With r2SCAN-L, we obtain for Zn substituting for Nb in 1T-NbS2 (P-3m1) (1 in 9) an average DOS within approximately ±0.4 eV of the Fermi level of 0.449 states/eV per atom.